DFT results

Formula	System	Theory	Remark	van der Waals gap between the facing atomic planes of layers 1 and 2 from the bottom [Å]	van der Waals gap between the facing atomic planes of layers 2 and 3 from the bottom [Å]	van der Waals gap between the facing atomic planes of layers 3 and 4 from the bottom [Å]	van der Waals gap between the facing atomic planes of layers 4 and 5 from the bottom [Å]
a 5-layer stack of MoSe2 in AbA CaC BcB CaC AbA stacking	sites lettered from the bottom, anions in capitals	rev-vdW-DF2	not checked against measurements; sensitive to the choice of valence shells	3.155	3.156	3.156	3.155